Computed values

- FeSi-type RuSi in P213, (001) surface, 11.7 Å film: DFT (r2SCAN) surface energy 2.28 J/m2
- Li5In4 in P-3m1, (11-20) surface, 9.4 Å film: DFT (r2SCAN) (remark: doubtful: it includes the strain energy of another functional's geometry) surface energy 0.68 J/m2
- GaAl2P3 in No. 156, (11-20) surface plane, 3.9-Å-thick slab: PET-OMat-S (machine-learned potential) surface energy 0.67 J/m2
- ordered Zr0.5Ti0.5Si in No. 31, (100) surface plane, 3.7-Å-thick slab: DFT (PBEsol) (remark: doubtful: it includes the strain energy of another functional's geometry) surface energy 2.20 J/m2
- CdZnSeTe in No. 160, (11-20) surface plane, 12.7-Å-thick slab: PBE+D4 (remark: doubtful: it includes the strain energy of another functional's geometry) surface energy 0.27 J/m2
- L21 LuAu2In, (110) surface plane, 4.9-Å-thick slab: DFT (PBEsol) (remark: doubtful: it includes the strain energy of another functional's geometry) surface energy 1.31 J/m2
- alpha-GeTe, (11-20) surface plane, 12.5-Å-thick slab: MACE-MPA-0 (machine-learned potential) surface energy 0.26 J/m2
- InAlPAs in No. 156, (11-20) surface plane, 10.3-Å-thick slab: PET-MAD-S 1.6 (machine-learned potential) surface energy 0.63 J/m2
- Cd4As2S in No. 156, (11-20) surface plane, 4.4-Å-thick slab: DFT (PBEsol) surface energy 0.21 J/m2
- W2Co2BP in No. 31, (010) surface plane, 11.7-Å-thick slab: DFT (PBEsol) surface energy 3.04 J/m2
- CoCu in No. 166, (11-20) surface plane, 8.6-Å-thick slab: DFT-LDA (remark: doubtful: it includes the strain energy of another functional's geometry) surface energy 2.58 J/m2
- Sc2YN3 in No. 139, (110) surface plane, 4.6-Å-thick slab: PET-OMat-S (machine-learned potential) surface energy 0.94 J/m2
- ReCoP in No. 62, (010) surface plane, 7.5-Å-thick slab: PW91 (remark: doubtful: it includes the strain energy of another functional's geometry) surface energy 2.30 J/m2
- Na2BrF in No. 123, (110) surface plane, 5.6-Å-thick slab: rSCAN (remark: doubtful: it includes the strain energy of another functional's geometry) surface energy 0.05 J/m2
- Na2LiTe3 in No. 63, (100) surface plane, 21.1-Å-thick slab: DFT (PBE) (remark: doubtful: it includes the strain energy of another functional's geometry) surface energy 0.30 J/m2
- CoP2 in No. 14, (001) surface plane, 10.2-Å-thick slab: DFT (PBE) surface energy 1.22 J/m2
- cubic SrF2 in No. 225, (110) surface plane, 6.1-Å-thick slab: SevenNet-0 (machine-learned potential) surface energy 0.64 J/m2; vs lab value: SrF2 (fluorite, Fm-3m): surface energy = 0.42 J/m² (controlled cleavage)
- Li2CaSiO4 in I-42m, (100) surface, 12.6 Å film: PET-MAD-S 1.6+D3(BJ) (machine-learned potential) surface energy 1.40 J/m2
- NiAuSn2 in No. 164, (11-20) surface plane, 8.3-Å-thick slab: rSCAN (remark: doubtful: it includes the strain energy of another functional's geometry) surface energy 1.00 J/m2
- TaMoC2 in No. 44, (100) surface plane, 5.9-Å-thick slab: DFT (r2SCAN) (remark: doubtful: it includes the strain energy of another functional's geometry) surface energy 3.02 J/m2
- ordered In0.5Ga0.5P in No. 31, (100) surface plane, 6.0-Å-thick slab: PBEsol+D3(BJ) (remark: doubtful: it includes the strain energy of another functional's geometry) surface energy 1.07 J/m2
- W5Mo2 in No. 12, (110) surface plane, 4.3-Å-thick slab: vdW-DF-C09 (remark: doubtful: it includes the strain energy of another functional's geometry) surface energy 3.93 J/m2
- InGa2Al2As5 in Cm, (010) surface, 4.1 Å film: PET-MAD-S 1.6+D3(BJ) (machine-learned potential) surface energy 0.71 J/m2
- θ-TaN in No. 187, (11-20) surface plane, 8.8-Å-thick slab: DFT (r2SCAN) (remark: doubtful: it includes the strain energy of another functional's geometry) surface energy 3.47 J/m2